First-principles data

We ran DFT (r2SCAN) on AlB4P4Sb (I-4, No. 82) and found that its electron effective mass m* is 0.33 m_e.
When Cs2PdH6 (Fm-3m, No. 225) is calculated with r2SCAN+D3(BJ)-ATM, the electron effective mass m* is 0.95 m_e.
When La4Pd3PtBi4 (P-43m, No. 215) is calculated with hybrid DFT (HSE06) (remark: doubtful: the gap is so narrow that the bands may be inverted), the electron effective mass m* is 0.12 m_e.
When ZnSnF6 (P312, No. 149) is calculated with DFT-LDA, the electron effective mass m* is 0.47 m_e.
When Sr2SiGeO6 (P21) is calculated with DFT (r2SCAN), the electron effective mass m* is 0.44 m_e.
We ran r2SCAN+D4 on KNaI2Cl4 (P-1, No. 2) and found that its electron effective mass m* is 0.97 m_e.
We ran DFT-LDA on Lu2S2Te (P-3m1, No. 164) and found that its electron effective mass m* is 0.34 m_e.
We ran DFT (PBEsol) on CaAl2C2 (P-3m1, No. 164) and found that its electron effective mass m* is 0.38 m_e.
When Li2LuYSe4 (P2/m, No. 10) is calculated with DFT (PBEsol) (remark: doubtful), the electron effective mass m* is 0.39 m_e.
We ran rVV10 on SnAs2O6F2 (P-3m1, No. 164) and found that its electron effective mass m* is 0.40 m_e.
We ran DFT (r2SCAN) on CaSiGeO5 (C2/c, No. 15) and found that its electron effective mass m* is 0.47 m_e.
We ran DFT (PBEsol) on PdPbF6 (R-3m, No. 166) and found that its electron effective mass m* is 0.66 m_e.